First-principles data

FeCoIn (I4mm, tetragonal) was studied in WC, where its density of states within about 0.2 eV of the Fermi level equals 0.745 states/eV per atom, its mean Fermi velocity equals 3.446 10⁵ m/s, its spin polarisation near the Fermi level equals -48.12 %, its largest spin moment on one atom equals 2.449 μB, its magnetocrystalline anisotropy (positive for an easy axis) equals -0.028 meV/atom and its magnetocrystalline anisotropy per volume (positive for an easy axis) equals -0.323 MJ/m³.

Within LDA, Cd2ZnSSe2 (Cmc21) (+2.4% uniaxial strain along [100]) is found to have a calculated band gap of 0.7 eV.

Within MACE-MPA-0 (machine-learned potential), Nb₂Ni₇ (C2/m, monoclinic) (applied [100]–[010] shear of +1.5%) is found to have an energy relative to the unstrained cell of 0.860 meV/atom and a shear stress of 1.485 GPa.

Within HSE06, La2Y3ScO9 (P3m1) is found to have an energy of formation of -3.6 eV per atom.

Within MACE-MPA-0 (machine-learned potential), In2Ga3As5 (Imm2) is found to have a lowest optical phonon at the zone centre (negative if imaginary) of 46.11 cm⁻¹.

Within PBEsol, Si7GeSn6 (Imm2) is found to have an energy of formation of 0.1 eV per atom.

Within r²SCAN, BiPSe3 (P21/m) (on the lattice of BiAsSe3) is found to have a mean electron mass of 0.16 electron masses.

Within PBEsol+SOC, WC-type vanadium monocarbide is found to have a net moment of 0.3 μB per atom.